Calculations on intermetallic Nb4NiPt3 in Fmm2 with PET-OMat-S (machine-learned potential) yield a bulk modulus of 206 GPa.
Calculations on NaLiScSbS4 in P2/m with PBEsol yield a mean electronic dielectric constant ε∞ of 8.614 and a polarization-averaged long-wavelength refractive index of 2.935.
With PET-OMAD-S (machine-learned potential), we obtain for the (101) surface of Ti5In4Al in P4/mmm (11.6 Å film) a specific surface energy of 1.69 J/m2.
With PBEsol+DMFT, we obtain for a neutral Cr antisite on the Cu site (Cr(Cu)) in Cu2Cr3AsS8 in R-3m (28-atom cell) a largest screened d-shell local moment in the paramagnetic phase of 3.682 μ_B and a maximum short-time (τ = 0) d-shell moment of 3.871 μ_B.
Calculations on a (111)-cut slab of Cs2MnBr6 (cesium manganese bromide) (about 12 Å thick (on the ordered crystal's own axes)) with PBEsol+DMFT yield a largest screened d-shell local moment in the paramagnetic phase of 3.372 μ_B and a maximum short-time (τ = 0) d-shell moment of 3.579 μ_B.
With r2SCAN+rVV10, we obtain for In4Ga2AsSb5 in P3m1 a theoretical HOMO-LUMO gap of 0.000 eV.
Calculations on MgCd3Hg3S7 (magnesium cadmium mercury sulfide) in Cm with PBEsol+D3(BJ) (remark: doubtful: it includes the strain energy of another functional's geometry) yield a formation energy per atom of -0.60 eV atom⁻¹.
With PBEsol+DMFT, we obtain for intermetallic HfZrNb2Sn2(100) in I4mm (4.0 Å film) a largest screened d-shell local moment in the paramagnetic phase of 0.243 μ_B, a maximum short-time (τ = 0) d-shell moment of 1.783 μ_B and a quasiparticle mass enhancement of 1.071.
Calculations on Y6In2C (yttrium indium carbide) in Fm-3m with r2SCAN-L yield a D(E) averaged from about 0.2 eV below to about 0.2 eV above EF of 0.777 states/eV per atom.
Calculations on Hf2ZrNbN4 (hafnium zirconium niobium nitride) in P-6m2 with r²SCAN yield a D(E) averaged from about 0.2 eV below to about 0.2 eV above EF of 0.357 states/eV per atom.
With r2SCAN+rVV10, we obtain for a substitutional P impurity at the O site (P(O)) (4-fold site) in Ba2LaTaO6 (barium lanthanum tantalum oxide) in C2/m (1 in 24) a net spin magnetization integrated over the cell of 1 μ_B and a largest local magnetic moment (spin contribution) of 0.454 μ_B.
Calculations on a neutral P monovacancy (V(P)) (site 3 of 4) in InAl3P4 (indium aluminum phosphide) in Pc (32-atom cell) with AK13 yield a net spin magnetization integrated over the cell of 0.991 μ_B and a largest local magnetic moment (spin contribution) of 0.117 μ_B.
Calculations on a neutral Pt antisite on the Bi site (Pt(Bi)) in intermetallic Sr6PtBi2 in P-62m (27-atom cell, from the pure elements) with vdW-DF-cx (remark: doubtful: it includes the strain energy of another functional's geometry) yield a defect formation enthalpy ΔHf of 1.06 eV.
With LDA, we obtain for a neutral Ge vacancy (site 2 of 6) in Sn2Si5CGe6 in P1 (28-atom cell, from the pure elements) (remark: doubtful: it includes the strain energy of another functional's geometry) a defect formation enthalpy ΔHf of 1.63 eV.
Calculations on Ir substituting for Mg in Mg2Si in Fm-3m (1 in 32) with LAK (remark: doubtful: the moment doesn't fit the electron count, so bands are partly filled on this k-mesh) yield a net spin magnetization integrated over the cell of 1.998 μ_B and a largest local magnetic moment (spin contribution) of 0.780 μ_B.
With rVV10, we obtain for GaS (gallium sulfide) in C2/m an orientationally averaged effective hole mass (harmonic average) of 0.658 m0.